Q: What does PET-OMat-S (machine-learned potential) give for Si substituting for C in Hf3Zr2CN4 in I4mm (1 in 5)?
A: The substitution energy is 3.75 eV.

Task: estimate the rVV10 result for a Se-on-Te substitution (Se_Te) (site 1 of 3) in trigonal Hf₂TiTe₆ in P3̄m1 (1 of 24 replaced).
Answer: substitution energy -0.75 eV

Task: estimate the PET-MAD-S 1.6 (machine-learned potential) result for a Sb-on-As substitution (Sb_As) in tetragonal Sc₄AsSe₃ in I4/mmm (1 of 4 replaced).
Answer: substitution energy 1.28 eV

Task: estimate the DFT (r2SCAN) result for a Cd-on-Mg substitution (Cd_Mg) (next to 2 Ag, 9 Mg and 3 Rh) in monoclinic Mg₃RhAg in C2/c (1 of 18 replaced).
Answer: substitution energy 0.16 eV